Calculated properties

Pd₉CuBi₂ [P4/mmm], neutral interstitial He atom, 24-atom cell
functional: N12
density of electronic states g(E) within roughly 0.4 eV on either side of the Fermi level: 0.562 states/eV per atom

L11 PdAg, neutral vacant Pd site, 32-atom cell
functional: DFT (r2SCAN)
density of electronic states g(E) within roughly 0.4 eV on either side of the Fermi level: 0.439 states/eV per atom

Pt₉ZnIn₂ [P4/mmm], Ga at the In position, 1 in 4
functional: hybrid DFT (HSE06)
density of electronic states g(E) within roughly 0.4 eV on either side of the Fermi level: 0.549 states/eV per atom

BaRhPt₂Ga₄ [R3̄m]
functional: hybrid DFT (HSE06)
density of electronic states g(E) within roughly 0.4 eV on either side of the Fermi level: 0.342 states/eV per atom

PtZn₇ [Fm3̄m]
functional: hybrid DFT (HSE06)
density of electronic states g(E) within roughly 0.4 eV on either side of the Fermi level: 0.216 states/eV per atom

C54 titanium disilicide, Rh at the Ti position, 12.5% Rh
functional: hybrid DFT (HSE06)
density of electronic states g(E) within roughly 0.4 eV on either side of the Fermi level: 0.304 states/eV per atom

Sr₂Pd₄CuSn₃ [P4̄m2], In at the Pd position (site 1 of 3), 1 in 16
functional: DFT (PBEsol)
density of electronic states g(E) within roughly 0.4 eV on either side of the Fermi level: 0.503 states/eV per atom

Mo₄CP [I422]
functional: DFT (r2SCAN)
density of electronic states g(E) within roughly 0.4 eV on either side of the Fermi level: 0.643 states/eV per atom
mixing energy relative to Mo₂P and Mo₂C in the I4/mcm structure: 121.2 meV/atom

Ti3Rh2In3 [P-62m], Hf substituting for Ti, 1 in 9
functional: DFT (PBEsol)
density of electronic states g(E) within roughly 0.4 eV on either side of the Fermi level: 0.665 states/eV per atom

Hf2TaS5Te [P3m1], neutral S vacancy (site 4 of 5), 36-atom cell
functional: r²SCAN+D3(BJ)
density of electronic states g(E) within roughly 0.4 eV on either side of the Fermi level: 0.422 states/eV per atom

Nb₁₃Au₃ [Pmmm], neutral vacant Au site (site 1 of 2), 32-atom cell
functional: SOGGA
density of electronic states g(E) within roughly 0.4 eV on either side of the Fermi level: 1.106 states/eV per atom

ZrSnS₂Te₂ [P3m1], Ga at the Sn position (next to 6 S), 1 in 8
functional: HSE12s
density of electronic states g(E) within roughly 0.4 eV on either side of the Fermi level: 0.197 states/eV per atom

omega-tungsten diboride, Se at the B position (site 3 of 3), 1 in 32
functional: MS1
density of electronic states g(E) within roughly 0.4 eV on either side of the Fermi level: 0.265 states/eV per atom

LaSnSe [I4/mmm], neutral Se-on-Sn antisite, 30-atom cell
functional: DFT (PBEsol)
density of electronic states g(E) within roughly 0.4 eV on either side of the Fermi level: 0.493 states/eV per atom

Ta₂Sn₂S₇Se [P3m1], neutral S-on-Sn antisite (site 2 of 2), 48-atom cell
functional: DFT (r2SCAN)
density of electronic states g(E) within roughly 0.4 eV on either side of the Fermi level: 0.295 states/eV per atom

SrYNi₂Ge₄ [C2], Ba at the Sr position, 1 in 4
functional: hybrid DFT (HSE06)
density of electronic states g(E) within roughly 0.4 eV on either side of the Fermi level: 0.310 states/eV per atom